Calculated properties

Tersoff (force field) run on trigonal Ge3Si (#156), +1.2% uniaxial strain parallel to [1-100] finished: energy relative to the unstrained cell = 1.415 meV/atom, uniaxial stress, positive in tension = 1.721 GPa